DFT results

## LaLu3Cr6O24 [P-1, No. 2], Ag(i)
r²SCAN results
binding energy of a single interstitial Ag atom: -0.54 eV
change in cell volume induced by one extra silver atom: -41.5 Å^3
net cell magnetic moment change ΔM for one added Ag atom: 1 μ_B